Simulation summary

Crystal	Functional	Carbon-hydrogen distance in the activated complex (bond being broken) [angstrom]	abs(ν_imag) at the TS, rigid slab [cm-1]	net atomic Bader charges summed over the adsorbate in the transition state [e]	ZPE difference between transition state and initial state [eV]
surface reaction CH3CHCH2_ads → CH3CHCH_ads + H_ads on single-crystal Ni(111)	rev-vdW-DF2	1.73	778	-0.31	-0.15
CH2CCHCCH(ads) → CHCCHCCH(ads) + H(ads) on IrAl(110) with mixed Al/Ir termination	rev-vdW-DF2	1.48	815	-1.32	-0.15